Calculated properties

Q: What does r²SCAN give for a freestanding 4.71 nm (010) film of ZrSi₂ (Cmcm, orthorhombic) (31 atomic layers, both faces Si-terminated and cut 2.14 Å above the next Zr layer)?
A: The density of states at the Fermi level is 0.272 states/(eV atom).

Q: What does LDA on PBEsol geometries give for randomly placed Zn atoms on Rh sites in Rh (Fm-3m) (12.0 per 100 lattice sites)?
A: The density of states at the Fermi level is 1.2 states/(eV atom).